gaseous FeBr(CO)4⁺, singlet, cation of: bromotetracarbonyliron
functional: PBE0-D3(BJ)//ωB97X-D3(BJ)
remark: a ground state's spin is unsure
electronic energy of the S = 2 state with respect to the S = 0 state: 0.31 eV
ΔE_elec(triplet − singlet): 0.29 eV